DFT results

## TiHf2Ba3O9 (space group P-3m1, no. 164), (10-12) surface, outermost layer a half-occupied layer of O, subsurface Ba3Hf2TiO3, from the bulk band edges
r²SCAN results
E_vac − E_VBM: 5.1 eV

## Ni2PrGe2 (space group I4/mmm, no. 139), (001) surface, outermost layer a half-occupied layer of Pr, subsurface Ge
r²SCAN results
displacement of surface praseodymium atoms away from the middle of the slab: -0.35 Å

## CaMnSn (space group P4/nmm), (100) surface, ending in half a plane of CaMnSn over CaMnSn, from the bulk band edges
r²SCAN results
CBM depth below vacuum: 3.5 eV

## BeMgSi2P4 (space group I-4, no. 82), O(P), optimal growth conditions for forming the defect
r2SCAN with HSE06 band edges results
defect formation energy of the +1 charge state for E_F at the valence band edge: 0.92 eV
defect formation energy of the 0 charge state for E_F at the valence band edge: 2.14 eV
defect formation energy of the -1 charge state for E_F at the valence band edge: 3.49 eV

## wurtzite AlN (space group P63mc, no. 186), Ca(Al)–O(N) complex
r²SCAN results
remark: at or just beyond a band edge in HSE06
transition level ε(0/-2) measured from the VBM: 5.24 eV

## Bi2Ba2O2Se3 (space group C2/m, no. 12), (001) surface, outermost layer a half-occupied layer of Se, subsurface Bi, Se and O, from the bulk band edges
HSE results
CBM depth below vacuum: 3.4 eV

## yttrium gallium garnet (Ga5Y3O12), F(O), optimal growth conditions for forming the defect
r2SCAN with HSE06 band edges results
defect formation energy of the +1 charge state for E_F at the valence band edge: -2.84 eV
defect formation energy of the -1 charge state for E_F at the valence band edge: 7.44 eV

## β-Bi2O3, excess electron self-trapped as a small polaron
r²SCAN results
remark: no self-trapped carrier was found
polaron self-trapping energy: 0.00 eV

## BiNi (space group Cmcm, no. 63), dilute-limit Ru incorporation
r²SCAN results
remark: it replaces Ni; with a chemical potential of 0.0 eV for the replaced atom
dissolution energy from the elemental solute: 0.52 eV

## CuBi2KS4 (space group Cmc21, no. 36), (100) surface, outermost layer a half-occupied layer of CuBi2KS4, subsurface CuBi2KS4
r²SCAN results
surface energy σ: 0.4 J/m²

## GaN, O migration by the vacancy mechanism, wurtzite, on N's site, paired with a vacancy of N, charge +2
HSE results
remark: The guest and the vacancy have formal charges of one sign, so they may repel, and be kept together only by the definition; this method missed its lab check
barrier height for (0 0 1) in-plane migration: 4.08 eV

## Mo3P (space group I-42m), (110) surface, ending in Mo over 2 Mo
r²SCAN results
work function Φ: 4.1 eV

## Mg0.083Ni0.917Ta2O6 (space group P42/mnm, no. 136), configurationally random alloy
r2SCAN+U results
volume: 11 Å³ per atom

## β-RuP4 (space group P-1), (111) surface, ending in P over P and Ru
r²SCAN results
isotropic surface stress f (tensile positive): 0.4 N/m

## AlGaP2 (space group R3m, no. 160), Mg(Al), optimal growth conditions for forming the defect
r2SCAN with HSE06 band edges results
defect formation energy of the 0 charge state for E_F at the valence band edge: 1.69 eV
defect formation energy of the -1 charge state for E_F at the valence band edge: 1.76 eV

## BeZn3O4 (space group Pmn21, no. 31), N(O), Wyckoff site 4b, x = 0.22, y = 0.68, z = 0.6, growth conditions minimizing the defect formation energy
r2SCAN with HSE06 band edges results
defect formation energy of the +3 charge state for E_F at the valence band edge: 1.99 eV
defect formation energy of the +2 charge state for E_F at the valence band edge: 1.73 eV
defect formation energy of the +1 charge state for E_F at the valence band edge: 1.82 eV
defect formation energy of the 0 charge state for E_F at the valence band edge: 2.68 eV
defect formation energy of the -1 charge state for E_F at the valence band edge: 4.51 eV